At the r2SCAN+rVV10 level, zircon-type HfSiO<sub>4</sub>(110) deposited on cubic TiN(100) (remark: this method missed its lab check) shows an out-of-plane ε<sub>∞</sub> of the film of 3.67.
At the r2SCAN+rVV10 level, I41/amd HfSiO4(101) on P63/mmc Co(0001) (remark: this method missed its lab check) shows an out-of-plane ε<sub>∞</sub> of the film of 3.77.
At the r2SCAN+rVV10 level, I-42d SiO2(100) on P4/mmm TiAl(101) (remark: this method missed its lab check) shows an out-of-plane ε<sub>∞</sub> of the film of 2.19.
At the r2SCAN+rVV10 level, orthorhombic YF<sub>3</sub>(010) deposited on rutile-type RuO<sub>2</sub>(100) (remark: this method missed its lab check) shows an out-of-plane ε<sub>∞</sub> of the film of 2.59.
At the r2SCAN+rVV10 level, hexagonal Si<sub>3</sub>N<sub>4</sub>(0001) deposited on fcc Ni(111) (remark: this method missed its lab check) shows an out-of-plane ε<sub>∞</sub> of the film of 4.11.
According to r2SCAN+rVV10, rhombohedral LaAlO<sub>3</sub>(10-14) (distorted by relaxation) deposited on CaF2-type NiSi<sub>2</sub>(110) (remark: this method missed its lab check) has an out-of-plane ε<sub>∞</sub> of the film of 4.44.
At the r2SCAN+rVV10 level, zinc-blende BN(110) deposited on CaF2-type NiSi<sub>2</sub>(110) (remark: this method missed its lab check) shows an out-of-plane ε<sub>∞</sub> of the film of 4.47.
At the r2SCAN+rVV10 level, trigonal SiO<sub>2</sub>(10-10) deposited on cubic Ir(111) (remark: this method missed its lab check) shows an out-of-plane ε<sub>∞</sub> of the film of 2.43.
According to r2SCAN+rVV10, P-3m1 Ca(OH)2(0001) on monolayer MoS2 (remark: this method missed its lab check) has an out-of-plane ε<sub>∞</sub> of the film of 2.49.
According to r2SCAN+rVV10, t-HfO<sub>2</sub>(100) (distorted by relaxation) deposited on rutile-type RuO<sub>2</sub>(100) (remark: this method missed its lab check) has an out-of-plane ε<sub>∞</sub> of the film of 4.88.
At the r2SCAN+rVV10 level, tetragonal BaTiO<sub>3</sub>(110) (distorted by relaxation) deposited on 1L MoSe<sub>2</sub> (remark: carriers leaked into the film; this method missed its lab check) shows an out-of-plane ε<sub>∞</sub> of the film of 5.59.
According to r2SCAN+rVV10, orthorhombic perovskite YScO<sub>3</sub>(001) deposited on face-centered cubic Au(110) (remark: this method missed its lab check) has an out-of-plane ε<sub>∞</sub> of the film of 4.44.
At the r2SCAN+rVV10 level, P4mm BaTiO3(210), distorted by relaxation, on P63/mmc Ru(10-10) (remark: this method missed its lab check) shows an out-of-plane ε<sub>∞</sub> of the film of 5.60.
At the r2SCAN+rVV10 level, orthorhombic LaScO<sub>3</sub>(100) deposited on cubic Fe(110) (remark: this method missed its lab check) shows an out-of-plane ε<sub>∞</sub> of the film of 4.65.
According to r2SCAN+rVV10, hexagonal BN(0001) deposited on cubic Fe(110) (remark: this method missed its lab check) has an out-of-plane ε<sub>∞</sub> of the film of 2.73.
According to r2SCAN+rVV10, trigonal La<sub>2</sub>O<sub>3</sub>(0001) deposited on cubic NiAl(111) (remark: carriers leaked into the film; this method missed its lab check) has an out-of-plane ε<sub>∞</sub> of the film of 4.43.
According to r2SCAN+rVV10, tetragonal LaOF(001) deposited on cubic HfN(100) (remark: this method missed its lab check) has an out-of-plane ε<sub>∞</sub> of the film of 3.15.
According to r2SCAN+rVV10, hexagonal AlN(10-10) deposited on cubic TiC(100) (remark: this method missed its lab check) has an out-of-plane ε<sub>∞</sub> of the film of 4.20.
At the r2SCAN+rVV10 level, tetragonal MgF<sub>2</sub>(110) deposited on tetragonal TiAl(001) (remark: this method missed its lab check) shows an out-of-plane ε<sub>∞</sub> of the film of 1.96.
At the r2SCAN+rVV10 level, rhombohedral Al<sub>2</sub>O<sub>3</sub>(01-12) deposited on cubic TaC(100) (remark: this method missed its lab check) shows an out-of-plane ε<sub>∞</sub> of the film of 3.11.
According to r2SCAN+rVV10, cubic La<sub>2</sub>Hf<sub>2</sub>O<sub>7</sub>(110) deposited on body-centered cubic W(110) (remark: this method missed its lab check) has an out-of-plane ε<sub>∞</sub> of the film of 4.34.
According to r2SCAN+rVV10, antiferroelectric PbZrO<sub>3</sub>(001) (distorted by relaxation) deposited on cubic Fe(100) (remark: this method missed its lab check) has an out-of-plane ε<sub>∞</sub> of the film of 5.73.
At the r2SCAN+rVV10 level, Pca21 ZrO2(210) on P4/mmm TiAl(101) (remark: this method missed its lab check) shows an out-of-plane ε<sub>∞</sub> of the film of 5.00.
According to r2SCAN+rVV10, tetragonal LaOCl(001) deposited on fcc Cu(100) (remark: this method missed its lab check) has an out-of-plane ε<sub>∞</sub> of the film of 3.95.
At the r2SCAN+rVV10 level, I41/amd HfSiO4(101) on Fm-3m Ir(100) (remark: this method missed its lab check) shows an out-of-plane ε<sub>∞</sub> of the film of 3.77.
According to r2SCAN+rVV10, monoclinic Ta<sub>2</sub>O<sub>5</sub>(100) deposited on hexagonal WN(0001) (remark: this method missed its lab check) has an out-of-plane ε<sub>∞</sub> of the film of 5.12.
At the r2SCAN+rVV10 level, cubic SrF<sub>2</sub>(111) deposited on cubic NiAl(111) (remark: carriers leaked into the film; this method missed its lab check) shows an out-of-plane ε<sub>∞</sub> of the film of 2.18.
At the r2SCAN+rVV10 level, α-CaF<sub>2</sub>(110) deposited on rutile-type IrO<sub>2</sub>(100) (remark: this method missed its lab check) shows an out-of-plane ε<sub>∞</sub> of the film of 2.21.
At the r2SCAN+rVV10 level, α-CaF<sub>2</sub>(111) deposited on cubic CoSi<sub>2</sub>(111) (remark: this method missed its lab check) shows an out-of-plane ε<sub>∞</sub> of the film of 2.21.
According to r2SCAN+rVV10, hexagonal Si<sub>3</sub>N<sub>4</sub>(0001) deposited on 1L GaSe (remark: this method missed its lab check) has an out-of-plane ε<sub>∞</sub> of the film of 4.10.
According to r2SCAN+rVV10, orthorhombic Si<sub>2</sub>CN<sub>4</sub>(100) deposited on face-centered cubic Rh(111) (remark: this method missed its lab check) has an out-of-plane ε<sub>∞</sub> of the film of 2.89.
According to r2SCAN+rVV10, Fm-3m BaF2(111) on Fm-3m TaC(100) (remark: this method missed its lab check) has an out-of-plane ε<sub>∞</sub> of the film of 2.30.